Calculated properties

[binary-encounter-Bethe (BEB) theory on G0W0 levels//ωB97X-D3(BJ)] gaseous MnO2, name: manganese dioxide (remark: not checked against measurements): peak electron-impact TICS = 6.69 Å², energy of the electron-impact ionisation cross-section maximum = 100 eV
[r²SCAN+rVV10] GaF3(01-12) at its fivefold site, reaction Ga(OH)3* → Ga vacancy + Ga(OH)3(g) at a top Ga atom (originally bonded to 5 F), 2.01 nm² cell (remark: not checked against measurements): energy cost of releasing the etch product from the surface into the gas phase = 5.65 eV
[HSE06 ΔSCF on r²SCAN+rVV10 geometries] clean diamond(100)-(2×1) surface with symmetric dimers, O atom (bonded to C, and to C of the surface; accepting an H bond from O) of intact adsorbed acetylacetone (enol), adsorbate coverage of 0.99 per nm² (remark: not checked against measurements; at best metastable, as a reacted form is lower): O 1s binding energy minus that of O bonded to C in gaseous acetylacetone = 0.79 eV
[HSE06 ΔSCF on r²SCAN+rVV10 geometries] clean m-HfO2(001), C atom (bonded to H and 2 C, and to Hf of the surface; one of 2 alike) of intact adsorbed Ru(EtCp)2, adsorbate coverage of 0.95 per nm² (remark: its lab check passed, but had no case like this; the surface is metastable, as it has a lower form; partly dissociated, with a bond stretched by over 18%; a bond of the surface opens): BE(C 1s) relative to E_vac of the surface prior to adsorption (single-line experimental calibration) = 289.89 eV
[HSE06 on r²SCAN geometries] amorphous phase of In-Ga-Zn-O with 3:1:2 cation stoichiometry, O atom (bonded to 4 Zn; 2.60 Å from the defect) at an O vacancy with one H 4.0 Å away (charge -1; as H on metal; the missing O was bonded to 2 In and 2 Zn; the metals nearest to the vacant site are In at 1.3 Å, In at 1.7 Å, In at 2.8 Å, Zn at 3.8 Å and Ga at 3.8 Å) (remark: such values missed their lab check; a learned potential made the glass; metals trap two of the electrons, and in HSE06 such forms are almost never as stable as charge +1): ¹⁷O quadrupolar coupling constant C_Q = 1.14 MHz
[r²SCAN+rVV10//rev-vdW-DF2] surface step MoCl4* + Si* → MoCl3* + SiCl* on the Si-terminated tetragonal MoSi2(112) surface carrying 16.9 preadsorbed Si per nm², slab cell with a surface area of 1.24 nm² (remark: the same calculation in rev-vdW-DF2 missed its lab check on clean surfaces' barriers; the surface itself rearranges; the layer rearranges into a lower form than its reference; the layer has a lower arrangement that the search missed): E_act vs. separately adsorbed reactants = 0.39 eV
[r²SCAN-D4//ωB97X-D3(BJ)] reactant complex of the gas-phase oxidative addition Cu(acac) + Si2H6 → Cu(SiH3)2(acac), singlet; acac: acetylacetonate (remark: not checked against measurements): 298 K enthalpy referenced to the isolated reactants = -120.3 kJ mol⁻¹
[r²SCAN + defect scattering theory] platinum dialuminide (No. 225), O–vacancy defect pair (O_{i}–Va_{Al}) (remark: not checked against measurements; a host atom left its site as it relaxed; spin-orbit coupling would change it; only metastable, as the same atoms are lower as a pair; another form has nearly the same energy): residual resistivity per atomic percent in the dilute limit = 13.9 μΩ cm per at.%
[RPBE on r²SCAN geometries] Sn at an Ti site in a-Ti35Al15N50, average over sites (remark: not checked against measurements; a learned potential made the glass): substitutional formation energy referenced to bulk Sn and bulk Ti = 4.07 eV
[PBEsol on HSE06 geometries] cassiterite (tin dioxide), In–Sb defect pair (In_{Sn}–Sb_{Sn}), charge +1, spin 1/2, about Cs symmetry, nucleus: Sn with 6 O at 2.05 to 2.08 Å, 4.77 Å from the atom with the most spin, mean of 2 alike (remark: the isotropic part lacks core polarization): isotropic ¹¹⁹Sn hyperfine coupling constant A_iso = 25.7 MHz, A_dip(¹¹⁹Sn) (A∥ = A_iso + 2A_dip) = -0.17 MHz
[HSE06] interstitial H near the interface of Si3N4 on Si(111), 0.8 Å into the amorphous Si3N4 from interface 2, bonded to 1 N at charge +1, bonded to 1 Si at charge -1 (remark: one site in one model): spin-only total magnetic moment of the supercell, charge state -1 = 0.00 Bohr magnetons, minimum bond length at the H atom (H–Si bond), charge state -1 = 1.522 Å, IAO charge of the H atom, charge state -1 = -0.20 e
[rev-vdW-DF2//r²SCAN+rVV10] H2O2 adsorbed on bare GaN(10-10), coverage 1.01 per nm², reacted: split into O2H (on Ga) and H (on N), 1 O-H bond opened (remark: not checked against measurements; other products may be lower): reactive adsorption energy E_ads vs. gas-phase adsorbate (more negative = stronger binding) = -2.69 eV
[PBEsol] Ru65Ti35 as a non-crystalline solid, generated by melt quenching (remark: one sample is partly crystalline; a learned potential made the glass): representative Ti-to-nearest-Ti distance = 2.87 Å, typical interatomic distance from titanium to the closest ruthenium = 2.48 Å, representative Ru-to-nearest-Ru distance = 2.55 Å
[r2SCAN] titanium aluminum nitride Ti2AlN (No. 194), cleavage along the (10-10) plane, MAX-phase structure, a corrugated cut whose sides interlock by 0.86 Å, with Al outermost on both sides: longitudinal modulus along the plane normal = 338 GPa
[harmonic transition-state theory on r²SCAN+rVV10//rev-vdW-DF2] Langmuir–Hinshelwood step IrCl(CO)3* + O* → IrCl(CO)2* + CO2* on the (111) surface of Ir precovered with 7.8 O per nm², slab cell with a surface area of 1.03 nm² (remark: the same calculation in rev-vdW-DF2 missed its lab check on clean surfaces' barriers; the barrier may be too high, as the path starts above the reactants' lowest state; the layer rearranges into a higher form than its reference, and a lower one may exist; the barrier may be too low, as DFT didn't follow the whole path; a lower path may have been missed; DFT didn't follow the whole path; may be too fast, as any rise to the separated fragments isn't counted): log₁₀(k1/s⁻¹), forward step, per site with θ = 1 for each adsorbed reactant, T = 200 °C = 0.0, log₁₀(k1/s⁻¹), forward step, per site with θ = 1 for each adsorbed reactant, T = 300 °C = 2.3, log₁₀(k1/s⁻¹), forward step, per site with θ = 1 for each adsorbed reactant, T = 400 °C = 4.0
[detailed balance with unit sticking on rev-vdW-DF2] HCl on the Al/Cu-terminated (101) facet of the θ phase of CuAl2 (remark: this method missed its lab check on binding energies): desorption rate constant at 200 °C, log10(k/s⁻¹) = 11.5, desorption rate constant at 300 °C, log10(k/s⁻¹) = 11.9, desorption rate constant at 400 °C, log10(k/s⁻¹) = 12.1
[HSE06 ΔSCF on r²SCAN geometries] a-Ga-Zn-O (cation ratio Ga:Zn = 1:2), O atom (of a hydroxyl; neighbours Ga at 1.89 Å (which has 4 O), Zn at 2.03 Å (4 O); H at 0.969 Å; 0.97 Å from the defect) at interstitial H (charge -1; as a hydroxyl; nearest metals Ga at 2.5 Å, Zn at 2.6 Å, Ga at 2.7 Å, Zn at 2.7 Å and Zn at 2.7 Å) (remark: a learned potential made the glass; metals trap two of the electrons, and in HSE06 such forms are almost never as stable as charge +1; without the cell's charged background, about 0.2 eV higher per unit of positive charge): ΔEB(O 1s) with respect to the pristine-film O average = 1.44 eV
[r²SCAN+rVV10] a free-standing (001) film of 6 cation layers cut from polar orthorhombic (Pca21) Hf0.5Zr0.5O2, polar axis c, Hf and Zr in alternate planes, 1×2 cell, with 2 × (OH⁻ added on the positive face and H⁺ added on the negative face), doped with 2 Dy for Hf and 1 O vacancy per 53 Å² cell, dopants in the middle layers (remark: not checked against measurements; includes the doped film's leaving its phase; includes a move of the O vacancy to the surface): mean change on doping in the bond vectors of cation layer 1, counted from the polarization's positive face = 0.34 Å, mean change on doping in the bond vectors of cation layer 2, counted from the polarization's positive face = 0.43 Å, mean change on doping in the bond vectors of cation layer 3, counted from the polarization's positive face = 0.52 Å, mean change on doping in the bond vectors of cation layer 4, counted from the polarization's positive face = 0.60 Å, mean change on doping in the bond vectors of cation layer 5, counted from the polarization's positive face = 0.70 Å, mean change on doping in the bond vectors of cation layer 6, counted from the polarization's positive face = 0.80 Å
[r2SCAN] Fe on Ga's site with added H near the interface of Al2O3 on GaN(0001), 3.4 Å into the GaN from interface 1, the Ga face, (0001), of GaN against Al2O3 (remark: one site in one model; shallow levels aren't counted; the passivant doesn't stay bonded at the defect; its depth differs with its charge): lowest-energy charge state with the Fermi level at the GaN valence band edge = 1 e, equilibrium charge state with EF at the conduction band edge of GaN = 0.00 e
[r²SCAN-D4/SMD//B3LYP-D4] Hf-O bond breaking in the cluster Hf(OH)3-OTi(OH)3, modelling doped or mixed HfO2, by HF together with H3O⁺ in aqueous solution, reactants plus 3 explicit H2O, preformed etchant complex conc. 1 M, incoming group attaches to the metal first (remark: this method missed its lab check; the change with temperature is unreliable; the metal has fewer neighbors than in many solids, so may react far more easily than its film; the metal may hold too few waters; ωB97M-V's barriers on metals are below measured ones; forms with a further bridge, which can be much lower, were left out): per-bond log10 TST rate (rate in s⁻¹) for 1 M preassociated etchant at T = 80 °C = 3.6
[B3LYP-D4/C-PCM with no outer waters] [TeO(C3H3O4)2(OH)3]⁻ anion in water, octahedral, singlet, ligand bound by 2 carboxyl O, protonated at carboxyl O ×2; ligand, in any protonation state: malonate: d_min(Te–O_carboxyl) = 2.130 Å, longest bond distance between Te and a carboxyl O of the ligand = 2.150 Å, d(Te–O_oxo) = 1.834 Å, minimum tellurium–oxygen bond length to an OH ligand = 1.957 Å, length of the longest tellurium–hydroxide bond = 1.978 Å
[r²SCAN ΔSCF] monoclinic ZrO2 (P21/c), La on Zr's site next to Ta on Zr's site, charge 0, atom: O with 1 Ta at 1.96 Å and 2 Zr at 2.16 to 2.21 Å, 2.0 Å from the defect (remark: such values missed their lab check): oxygen 1s core-electron binding energy minus its value at the same site in the defect-free lattice = 0.39 eV, O 1s BE shift referenced to the mean over O sites in the pristine host = 0.17 eV, initial-state O 1s binding-energy shift with respect to the corresponding site in the pristine crystal = 0.46 eV, final-state contribution to the O 1s core-level shift relative to the same site in the perfect crystal = -0.07 eV
[r²SCAN+rVV10] clean (110) surface of molybdenum, band of the antisymmetric deformation of CH3 bonded to three Mo (mixed with the umbrella of CH3 bonded to three Mo; the lower in wavenumber of 2 such; one mode per cell) at the reacting site after the step GaMe3 → GaMe2* + Me*, 1.1 nm² per periodic cell (remark: such values missed their lab check in r2SCAN+rVV10; the product may have lower forms): harmonic frequency = 1291 cm^-1, harmonic frequency of the deuterated isotopologue (D replacing H) = 951 cm^-1
[r2SCAN] hydrogen interstitial (H_i) in amorphous In-Ge oxide with In:Ge = 5:1, 155-atom supercell, sample 2, EF at the CBM, referenced to ½H2 (remark: a learned potential made the glass; the activation energy is too high, to judge by measurements on In-Ga-Zn oxides; corrected for the glass's own relaxation): sum of the lowest formation energy and the long-range migration barrier, charge +1 = -0.54 eV